{"compound": "orthorhombic Sn₂Se₃(010) surface", "space_group": "Pnma", "system": "slab thickness = 4.0 Å", "method": "DFT (LDA)", "remark": "doubtful: it includes the strain energy of another functional's geometry", "surface energy per unit area [J/m²]": 0.31}
{"compound": "rhombohedral La₂PTe", "space_group": "R3̄m", "system": "neutral Te-site vacancy (V_Te), 28-atom simulation cell, with respect to the elemental phases", "method": "DFT (PBEsol)", "defect formation enthalpy ΔH_f [eV]": 3.94}
{"compound": "orthorhombic Na₂PtS₂(010) surface", "space_group": "Immm", "system": "slab thickness = 9.9 Å", "method": "hybrid DFT (HSE06)", "remark": "doubtful: it includes the strain energy of another functional's geometry", "surface energy per unit area [J/m²]": 0.53}
{"compound": "cubic SrGeF₆(110) surface", "space_group": "Fm3̄m", "system": "slab thickness = 11.9 Å", "method": "HISS", "remark": "doubtful: it includes the strain energy of another functional's geometry", "surface energy per unit area [J/m²]": 0.56}
{"compound": "trigonal FeCoNi₂(112̄0) surface", "space_group": "P3̄m1", "system": "slab thickness = 4.9 Å", "method": "r2SCAN+rVV10", "remark": "doubtful: it includes the strain energy of another functional's geometry", "surface energy per unit area [J/m²]": 2.79}
{"compound": "monoclinic ZnN₆", "space_group": "C2", "method": "optB86b-vdW", "remark": "doubtful: it includes the strain energy of another functional's geometry", "E_f [eV/atom]": 0.33, "experiment": "ZnN6 (phase not stated): formation enthalpy 52 kcal/mol (298.15 K)"}
{"compound": "La2Ir2Pt2P3", "space_group": "I-4m2", "method": "DFT (PBEsol)", "lowest ω_opt(Γ) (< 0 if imaginary) [cm-1]": 73.68}
{"compound": "Rb₂ZrBr₆", "system": "thin film exposing the (111) face, thickness t ≈ 12 Å (ordered-cell indices)", "method": "HISS", "electron affinity χ [eV]": 3.06}
{"compound": "monoclinic Sr₂Pt₂In(010) surface", "space_group": "C2/c", "system": "slab thickness = 8.9 Å", "method": "hybrid DFT (HSE06)", "electron work function [eV]": 3.06}
{"compound": "orthorhombic Pd₄Ge", "space_group": "Cmmm", "system": "neutral interstitial H (Hᵢ), 30-atom cell, Ge-rich growth conditions", "method": "OFR2", "remark": "doubtful: it includes the strain energy of another functional's geometry", "defect formation enthalpy ΔH_f [eV]": -0.20}
{"compound": "MoN", "space_group": "Pm-3m", "system": "neutral C interstitial, 24-atom cell, Mo-rich", "method": "r2SCAN-L", "remark": "doubtful: it includes the strain energy of another functional's geometry", "defect formation enthalpy ΔH_f [eV]": 0.25}
{"compound": "tetragonal KNa₂VSe₄(100) surface", "space_group": "I4̄2m", "system": "slab thickness = 3.7 Å", "method": "PET-OMAD-S (machine-learned potential)", "surface energy per unit area [J/m²]": 0.25}
{"compound": "monoclinic Y₆RhZn", "space_group": "C2/m", "system": "neutral Rh-site vacancy (V_Rh), 32-atom simulation cell, with respect to the elemental phases", "method": "DFT (r2SCAN)", "defect formation enthalpy ΔH_f [eV]": 2.25}
{"compound": "TaNb2Se6H3", "space_group": "Cm", "method": "rVV10", "E_f [eV/atom]": -0.70}
{"compound": "CsCl-type RuAl", "system": "Pt substitutional on Al (Pt_Al), 1 of 16 replaced", "method": "DFT (r2SCAN)", "unit-cell edge length a [angstrom]": 2.991, "mean dopant–neighbour distance over the 8 closest atoms [angstrom]": 2.603, "change in cell volume per atom [%]": 0.838}
{"compound": "Rh2PdSb", "space_group": "I4/mmm", "method": "DFT (r2SCAN)", "D(E) averaged from about 0.4 eV below to about 0.4 eV above E_F [states/eV per atom]": 0.907}